Calculated properties

Q: What does r²SCAN give for HfGeB2O6 [R-3]?
A: The first-neighbor distance r(B–O) is 1.38 Å, the first-neighbor distance r(Hf–O) is 2.08 Å and the first-neighbor distance r(Ge–O) is 2.38 Å.

Task: estimate the r²SCAN result for Bi2CuSe4O12 [P2_1/c].
Answer: first-neighbor distance r(Se–O) 1.68 Å, first-neighbor distance r(Cu–O) 1.93 Å and first-neighbor distance r(Bi–O) 2.24 Å

Task: estimate the r²SCAN result for Cs2NaInF6 [Fm-3m].
Answer: first-neighbor distance r(In–F) 2.09 Å, first-neighbor distance r(Na–F) 2.35 Å and first-neighbor distance r(Cs–F) 3.14 Å

Task: estimate the r2SCAN+rVV10 result for ZnPrCsTe3 [Cmcm].
Answer: first-neighbor distance r(Zn–Te) 2.65 Å, first-neighbor distance r(Pr–Te) 3.15 Å and first-neighbor distance r(Cs–Te) 3.80 Å

Task: estimate the r²SCAN result for VTaC2 [R-3m].
Answer: first-neighbor distance r(V–C) 2.14 Å and first-neighbor distance r(Ta–C) 2.19 Å

Q: What does r²SCAN give for η-carbide Al2NiTi3C?
A: The first-neighbor distance r(Ti–C) is 2.15 Å and the first-neighbor distance r(Ni–Al) is 2.46 Å.

Q: What does r²SCAN give for Ba3BO7P [P6_3mc]?
A: The first-neighbor distance r(B–O) is 1.39 Å, the first-neighbor distance r(P–O) is 1.54 Å and the first-neighbor distance r(Ba–O) is 2.54 Å.

Task: estimate the r²SCAN result for NaNbS6 [Cc].
Answer: S–S nearest-neighbor distance 2.05 Å, first-neighbor distance r(Nb–S) 2.49 Å and first-neighbor distance r(Na–S) 2.93 Å

Q: What does r²SCAN give for AlRuFeNb [F-43m]?
A: The first-neighbor distance r(Fe–Al) is 2.61 Å, the first-neighbor distance r(Nb–Fe) is 2.61 Å and the first-neighbor distance r(Nb–Ru) is 2.61 Å.

Q: What does r2SCAN+U+rVV10 give for NiCsBr3 [P6_3/mmc]?
A: The first-neighbor distance r(Ni–Br) is 2.57 Å and the first-neighbor distance r(Cs–Br) is 3.73 Å.

Task: estimate the r²SCAN result for Hf5BN4 [I4/m].
Answer: first-neighbor distance r(Hf–N) 2.26 Å and first-neighbor distance r(Hf–B) 2.28 Å

Q: What does r²SCAN give for RuCuF6 [P-1]?
A: The first-neighbor distance r(Ru–F) is 1.87 Å and the first-neighbor distance r(Cu–F) is 1.92 Å.